DFT results

r2SCAN for the defects, against the other code's G0W0 band edges run on Ba3TiO5 (P4/ncc) finished: n-type Fermi-level limit below the G₀W₀ conduction band edge = 0.19 eV
r2SCAN for the defects, against the other code's G0W0 band edges run on Cs2MgGeTe2Se2 (P-421m) (remark: relaxed again to a volume 10% larger than its try's) finished: n-type Fermi-level limit below the G₀W₀ conduction band edge = 1.14 eV
r2SCAN for the defects, against the other code's G0W0 band edges run on HfSnO₄ (Pmmm) finished: n-type Fermi-level limit below the G₀W₀ conduction band edge = -1.17 eV